Task: estimate the HSEsol result for a freestanding sheet of GeSe (uniaxial ε = +2.4% along the shortest lattice translation).
Answer: ionization energy 4.7 eV

Q: What does r2SCAN give for a freestanding sheet of SnGeBi4Te8 (+2.4% in-plane biaxial strain)?
A: The ionization energy is 5.3 eV.

Task: estimate the PBEsol result for a freestanding sheet of Sb2STe2 (+0.75% in-plane biaxial strain) (remark: doubtful).
Answer: ionization energy 5.0 eV

Q: What does PBEsol give for a freestanding sheet of SnSSe (+1.2% in-plane biaxial strain) (remark: doubtful)?
A: The ionization energy is 6.1 eV.

Q: What does r2SCAN give for a freestanding sheet of ZrSeTe (+3% in-plane biaxial strain) (remark: doubtful)?
A: The ionization energy is 5.4 eV.

Task: estimate the LAK result for a sheet of Sb2OS2 (+1.2% uniaxial strain in its plane, at right angles to a shortest lattice vector).
Answer: ionization energy 5.6 eV

Q: What does HSE06 give for a freestanding sheet of ordered WSe1.5Te0.5 (remark: doubtful)?
A: The ionization energy is 5.1 eV.

Q: What does revPBE give for a freestanding sheet of BePTe3?
A: The ionization energy is 4.9 eV.

Q: What does LDA give for a freestanding sheet of HgGeBr5Cl (remark: doubtful)?
A: The ionization energy is 7.0 eV.

Q: What does rSCAN give for a freestanding sheet of GaSe?
A: The ionization energy is 6.1 eV.

Task: estimate the PBE0@PBE result for a freestanding sheet of ordered AlSe0.5S0.5 (constrained to the Ga2SeS lattice) (remark: doubtful).
Answer: ionization energy 6.8 eV

Task: estimate the r2SCAN result for a freestanding sheet of ordered Hf0.6Zr0.4S2.
Answer: ionization energy 6.8 eV

Task: estimate the RPBE result for a sheet of GeSb2STe3 (remark: doubtful).
Answer: ionization energy 4.9 eV

Q: What does PBEsol give for a freestanding sheet of BiSb3Te6?
A: The ionization energy is 5.0 eV.

Task: estimate the PBE result for a freestanding sheet of GeSb2SeTe3 (remark: doubtful).
Answer: ionization energy 5.1 eV

Q: What does PBE0@PBE give for a freestanding sheet of Bi2Te3 (-0.5% in-plane biaxial strain)?
A: The ionization energy is 5.9 eV.

Q: What does HSE03 give for a freestanding sheet of WTe2?
A: The ionization energy is 4.9 eV.

Task: estimate the HSEsol result for a sheet of HfZrSe4 (-1.2% uniaxial strain in its plane, at right angles to a shortest lattice vector).
Answer: ionization energy 5.9 eV

Task: estimate the r2SCAN result for a freestanding sheet of HfSSe (+1.6% in-plane biaxial strain).
Answer: ionization energy 6.3 eV

Q: What does vdW-DF-cx give for a freestanding sheet of WMoS2Te2 (+2% in-plane biaxial strain)?
A: The ionization energy is 5.2 eV.

Q: What does PBE+rVV10L give for a freestanding sheet of TiSe2 (constrained to the TiS2 lattice)?
A: The ionization energy is 5.6 eV.

Q: What does r2SCAN give for a freestanding sheet of GeBi2Te4 (+1% in-plane biaxial strain)?
A: The ionization energy is 5.4 eV.

Task: estimate the PW91 result for a freestanding sheet of H2MnO2.
Answer: ionization energy 2.1 eV

Q: What does PBEsol give for a freestanding sheet of CoCrCl6 (uniaxial ε = +2% along the shortest lattice translation)?
A: The ionization energy is 6.4 eV.